First-principles data

- rhombohedral Zn$_{2}$RhBa (space group R3m): SCAN (remark: doubtful: it includes the strain energy of another functional's geometry) formation energy per atom -0.38 eV per atom
- trigonal Ti$_{4}$S$_{3}$Se$_{3}$Te$_{2}$ (space group P3m1): rVV10 formation energy per atom -1.10 eV per atom
- tetragonal WNbGe$_{2}$Si$_{2}$ (space group P4mm): DFT-r2SCAN formation energy per atom -0.21 eV per atom
- cubic IrNbMoTi (space group F$\bar{4}$3m): r2SCAN+SOC formation energy per atom -0.39 eV per atom
- tetragonal Pt$_{8}$Zr (space group I4/mmm): r2SCAN-L formation energy per atom -0.51 eV per atom
- trigonal PbCdTeO$_{6}$ (space group P312): DFT-r2SCAN formation energy per atom -1.10 eV per atom
- triclinic Au$_{4}$V$_{3}$Nb$_{5}$ (space group P1): SevenNet-l3i5 (machine-learned potential) (remark: doubtful: it relaxed to a cell whose proportions differ from the given one's by over 8%) formation energy per atom -0.11 eV per atom
- monoclinic Bi$_{3}$In$_{2}$Ga$_{3}$Sb$_{2}$ (space group C2): DFT-PBEsol formation energy per atom 0.00 eV per atom
- tetragonal Cu$_{4}$S$_{3}$O (space group I$\bar{4}$2m): MACE-MPA-0 (machine-learned potential) formation energy per atom -0.23 eV per atom
- orthorhombic IrRh$_{2}$Mg$_{3}$ (space group Cmmm): AM05 formation energy per atom -0.28 eV per atom
- monoclinic Al$_{2}$GaInP$_{2}$Sb$_{2}$ (space group P2): MACE-MPA-0 (machine-learned potential) formation energy per atom -0.26 eV per atom
- cubic RhAgRb$_{2}$F$_{6}$ (space group Fm$\bar{3}$m): WC formation energy per atom -2.09 eV per atom
- cubic Mg$_{3}$SrGe$_{2}$ (space group Pn$\bar{3}$m): DFT-PBEsol formation energy per atom -0.20 eV per atom
- cubic AlCuIrZr (space group F$\bar{4}$3m): RPA@r2SCAN (remark: doubtful: it includes the strain energy of another functional's geometry) formation energy per atom -0.65 eV per atom
- Au2In3Sn (space group P-4m2): DFT-HSE06 formation energy per atom -0.23 eV per atom
- Cd7S4TeSe2 (space group Cm): r2SCAN+D4 formation energy per atom -0.77 eV per atom
- tetragonal PdRuAs (space group P4/nmm): DFT (LDA) formation energy per atom -0.17 eV per atom
- orthorhombic PtRh$_{3}$Mo$_{4}$ (space group Fmm2): LAK (remark: doubtful: it includes the strain energy of another functional's geometry) formation energy per atom -0.18 eV per atom
- tetragonal Hf$_{2}$CaSrN$_{4}$ (space group P4mm): DFT-PBEsol formation energy per atom -1.48 eV per atom
- monoclinic PbSnSrRb$_{2}$Se$_{4}$ (space group Cm): DFT (LDA) (remark: doubtful: it includes the strain energy of another functional's geometry) formation energy per atom -1.04 eV per atom
- Y2Ag2SeS3 (space group Cm): PET-OMAD-S (machine-learned potential) formation energy per atom -1.33 eV per atom
- tetragonal Zn$_{3}$Au$_{2}$Nb (space group P4/mmm): DFT-HSE06 formation energy per atom -0.18 eV per atom
- orthorhombic Ga$_{2}$In$_{3}$PAs$_{4}$ (space group Imm2): r2SCAN+SOC formation energy per atom -0.40 eV per atom
- H4SnNCl3 (space group R3): DFT-r2SCAN formation energy per atom -0.81 eV per atom